[MACE-MPA-0 (machine-learned potential)] HKSe in R3m, rhombohedral: Hill shear modulus = 6.44 GPa, VRH Young's modulus = 17.20 GPa, C11 = 29.71 GPa, C12 = 14.36 GPa, C13 = 11.02 GPa, C33 = 25.58 GPa
[PET-OMat-S (machine-learned potential)] Y4P3Sb in Cmmm: Hill shear modulus = 47.80 GPa, VRH Young's modulus = 118.4 GPa, Poisson's ratio νH in the Hill approximation = 0.238, longitudinal wave speed cL in a polycrystal = 5.362 km s⁻¹, transverse elastic wave velocity in the polycrystal = 3.143 km s⁻¹, Debye temperature derived from elastic moduli = 357.4 K
[PET-OMat-S (machine-learned potential)] Ca2S2Se2Si in Cc, monoclinic: Hill shear modulus = 17.06 GPa, VRH Young's modulus = 43.74 GPa, maximum zone-centre vibrational frequency of the computational cell = 517.2 cm⁻¹, E_mix (ref. Ca2SiS4 and Ca2SiSe4, both Ama2) = -6.858 meV/atom, Poisson's ratio νH in the Hill approximation = 0.282, longitudinal wave speed cL in a polycrystal = 4.240 km s⁻¹
[PET-MAD-S 1.6 (machine-learned potential)] B2GeMo6 in P312, trigonal: Hill shear modulus = 78.27 GPa, VRH Young's modulus = 210.7 GPa, maximum zone-centre vibrational frequency of the computational cell = 732.7 cm⁻¹, E_mix (ref. Mo2Ge and Mo2B, both P-31m) = 166.1 meV/atom, Poisson's ratio νH in the Hill approximation = 0.346, longitudinal wave speed cL in a polycrystal = 6.273 km s⁻¹
[PBEsol] AlBHfPbSe6 in R3, rhombohedral: Hill shear modulus = 14.25 GPa, VRH Young's modulus = 37.75 GPa, maximum zone-centre vibrational frequency of the computational cell = 668.2 cm⁻¹, Poisson's ratio νH in the Hill approximation = 0.325, longitudinal wave speed cL in a polycrystal = 3.040 km s⁻¹, transverse elastic wave velocity in the polycrystal = 1.549 km s⁻¹
[PET-OMat-S (machine-learned potential)] C4CaFe4La3 in I4mm, tetragonal: Hill shear modulus = 39.10 GPa, VRH Young's modulus = 92.69 GPa, maximum zone-centre vibrational frequency of the computational cell = 546.6 cm⁻¹, E_mix (ref. CaFeC and LaFeC, both P4/nmm) = 4.082 meV/atom, Poisson's ratio νH in the Hill approximation = 0.185
[SevenNet-0 (machine-learned potential)] Ag2LiPd3Sc6 in Immm, orthorhombic: Hill shear modulus = 11.97 GPa, VRH Young's modulus = 34.28 GPa, maximum zone-centre vibrational frequency of the computational cell = 324.6 cm⁻¹, E_mix (ref. Sc2PdAg and Sc2PdLi, both Fm-3m) = -11.94 meV/atom, Poisson's ratio νH in the Hill approximation = 0.431, longitudinal wave speed cL in a polycrystal = 4.112 km s⁻¹
[PET-OMAD-S (machine-learned potential)] ordered Mo0.5W0.5Ni4 in P4/m, tetragonal: Hill shear modulus = 95.12 GPa, VRH Young's modulus = 251.4 GPa, maximum zone-centre vibrational frequency of the computational cell = 270.2 cm⁻¹, E_mix (ref. MoNi4 and WNi4, both I4/m) = 0.252 meV/atom, Poisson's ratio νH in the Hill approximation = 0.322, longitudinal wave speed cL in a polycrystal = 5.722 km s⁻¹
[PBEsol] As2CdPb in I-42d, tetragonal: Hill shear modulus = 18.92 GPa, VRH Young's modulus = 50.30 GPa, C11 = 64.17 GPa, C12 = 41.68 GPa, C13 = 41.12 GPa, C33 = 65.77 GPa
[PET-OMat-S (machine-learned potential)] MgSe4Sn3 in Cmmm, orthorhombic: Hill shear modulus = 23.91 GPa, VRH Young's modulus = 61.74 GPa, Poisson's ratio νH in the Hill approximation = 0.291, longitudinal wave speed cL in a polycrystal = 3.846 km s⁻¹, transverse elastic wave velocity in the polycrystal = 2.087 km s⁻¹, Debye temperature derived from elastic moduli = 233.0 K
[PBEsol] BiGa2O8Sb in Cmmm, orthorhombic: Hill shear modulus = 85.92 GPa, VRH Young's modulus = 222.4 GPa, Poisson's ratio νH in the Hill approximation = 0.294, longitudinal wave speed cL in a polycrystal = 6.356 km s⁻¹, transverse elastic wave velocity in the polycrystal = 3.431 km s⁻¹, Debye temperature derived from elastic moduli = 507.5 K
[PBEsol] Al2NP in R3m, rhombohedral: Hill shear modulus = 53.07 GPa, VRH Young's modulus = 137.5 GPa, C11 = 177.7 GPa, C12 = 62.91 GPa, C13 = 69.41 GPa, C33 = 271.0 GPa
[rigid-ion Morse (force field)] GeO4Zr in Cmmm, orthorhombic: Hill shear modulus = 135.2 GPa, VRH Young's modulus = 348.5 GPa, Poisson's ratio νH in the Hill approximation = 0.288, longitudinal wave speed cL in a polycrystal = 8.932 km s⁻¹, transverse elastic wave velocity in the polycrystal = 4.870 km s⁻¹, Debye temperature derived from elastic moduli = 725.9 K
[PBEsol] Al3GaS4Te2 in Cm: Hill shear modulus = 19.94 GPa, VRH Young's modulus = 48.26 GPa, maximum zone-centre vibrational frequency of the computational cell = 461.2 cm⁻¹, E_mix (ref. Ga2S2Te and Al2S2Te, both I41md) = 0.453 meV/atom, Poisson's ratio νH in the Hill approximation = 0.210, longitudinal wave speed cL in a polycrystal = 3.909 km s⁻¹
[PET-OMAD-S+D3(BJ) (machine-learned potential)] Ag2S3SeSnZn in Cm, monoclinic: Hill shear modulus = 15.57 GPa, VRH Young's modulus = 43.26 GPa, Poisson's ratio νH in the Hill approximation = 0.390, longitudinal wave speed cL in a polycrystal = 4.005 km s⁻¹, transverse elastic wave velocity in the polycrystal = 1.703 km s⁻¹, Debye temperature derived from elastic moduli = 203.8 K
[PET-OMAD-S (machine-learned potential)] CaIn6MgSc4 in C2/m, monoclinic: Hill shear modulus = 32.30 GPa, VRH Young's modulus = 81.60 GPa, maximum zone-centre vibrational frequency of the computational cell = 243.1 cm⁻¹, E_mix (ref. MgSc2In3 and CaSc2In3, both Cmmm) = 13.70 meV/atom, Poisson's ratio νH in the Hill approximation = 0.263, longitudinal wave speed cL in a polycrystal = 4.195 km s⁻¹
[PET-MAD-S 1.6 (machine-learned potential)] CdS2Te2Zn3 in Pm, monoclinic: Hill shear modulus = 23.87 GPa, VRH Young's modulus = 62.43 GPa, Poisson's ratio νH in the Hill approximation = 0.308, longitudinal wave speed cL in a polycrystal = 4.089 km s⁻¹, transverse elastic wave velocity in the polycrystal = 2.155 km s⁻¹, Debye temperature derived from elastic moduli = 244.2 K
[MACE-MPA-0 (machine-learned potential)] La2MnCoSi6 in Amm2: Hill shear modulus = 57.31 GPa, VRH Young's modulus = 146.9 GPa, maximum zone-centre vibrational frequency of the computational cell = 335.7 cm⁻¹, E_mix (ref. LaMnSi3 and LaCoSi3, both I4mm) = 1.755 meV/atom, Poisson's ratio νH in the Hill approximation = 0.282, longitudinal wave speed cL in a polycrystal = 5.928 km s⁻¹
[PBEsol] Au2Bi2CsK3 in Pm, monoclinic: Hill shear modulus = 6.49 GPa, VRH Young's modulus = 17.10 GPa, maximum zone-centre vibrational frequency of the computational cell = 152.6 cm⁻¹, E_mix (ref. Cs2AuBi and K2AuBi, both Cmcm) = 8.432 meV/atom, Poisson's ratio νH in the Hill approximation = 0.318, longitudinal wave speed cL in a polycrystal = 2.005 km s⁻¹
[PET-OMat-S (machine-learned potential)] CdCo3O4 in R-3m, rhombohedral (remark: not the ground state): Hill shear modulus = 57.92 GPa, VRH Young's modulus = 153.8 GPa, C11 = 227.9 GPa, C12 = 112.6 GPa, C13 = 108.2 GPa, C33 = 225.8 GPa
[r2SCAN] InScSe2 in Amm2, orthorhombic: Hill shear modulus = 32.38 GPa, VRH Young's modulus = 80.43 GPa, Poisson's ratio νH in the Hill approximation = 0.242, longitudinal wave speed cL in a polycrystal = 4.074 km s⁻¹, transverse elastic wave velocity in the polycrystal = 2.377 km s⁻¹, Debye temperature derived from elastic moduli = 275.9 K
[PET-OMAD-S (machine-learned potential)] AgCu3Ti2 in P-6m2, hexagonal: Hill shear modulus = 48.47 GPa, VRH Young's modulus = 129.9 GPa, maximum zone-centre vibrational frequency of the computational cell = 282.5 cm⁻¹, E_mix (ref. TiCu2 and TiAg2, both P6/mmm) = 34.37 meV/atom, Poisson's ratio νH in the Hill approximation = 0.340, longitudinal wave speed cL in a polycrystal = 5.011 km s⁻¹
[PET-OMAD-S (machine-learned potential)] Cl4HgPbTl2 in C2/m, monoclinic: Hill shear modulus = 7.32 GPa, VRH Young's modulus = 19.48 GPa, Poisson's ratio νH in the Hill approximation = 0.330, longitudinal wave speed cL in a polycrystal = 2.069 km s⁻¹, transverse elastic wave velocity in the polycrystal = 1.042 km s⁻¹, Debye temperature derived from elastic moduli = 112.6 K
[PET-OMat-S (machine-learned potential)] BrCa2I5K2 in P1, triclinic: Hill shear modulus = 4.44 GPa, VRH Young's modulus = 11.90 GPa, maximum zone-centre vibrational frequency of the computational cell = 186.2 cm⁻¹, E_mix (ref. KCaBr3 and KCaI3, both R-3) = 3.178 meV/atom, Poisson's ratio νH in the Hill approximation = 0.339, longitudinal wave speed cL in a polycrystal = 2.387 km s⁻¹